Calculated properties

1. orthorhombic ordered GaAs0.5P0.5 (Pmc2_1, No. 26), 1 + 1 superlattice: HSE03 calculated band-gap energy 1.56 eV [experiment: GaAs0.5P0.5 (alloy, F-43m): band gap 2.05 eV]
2. MoAsP (Pca21), 2 + 2 superlattice: PET-OMAD-S (machine-learned potential) bulk modulus K 164 GPa
3. tetragonal FeCo2Ir2ZnGa2 (P4mm, No. 99), 1 + 1 superlattice: LDA ΔE_f -0.26 eV atom⁻¹
4. monoclinic BaLaCuSe3 (P2_1/m, No. 11): PET-MAD-S 1.6 (machine-learned potential) atomic volume 29.4 Å³ per atom
5. Y2RuZnB (P4/mmm): PBEsol near-Fermi-level density of states (DOS, window half-width ≈ 0.4 eV) 0.560 states/eV per atom, highest Γ-point phonon frequency of the simulation cell 758.7 cm⁻¹
6. MnCo3Ga2 (Cmmm): PET-OMat-S (machine-learned potential) bulk modulus K 169 GPa
7. monoclinic Ba2AgIrS4 (C2/m, No. 12), 1 + 1 superlattice: r²SCAN calculated band-gap energy 0.00 eV
8. orthorhombic HfZr2AlN (Cmcm, No. 63): HSE06 near-Fermi-level density of states (DOS, window half-width ≈ 0.4 eV) 0.394 states/eV per atom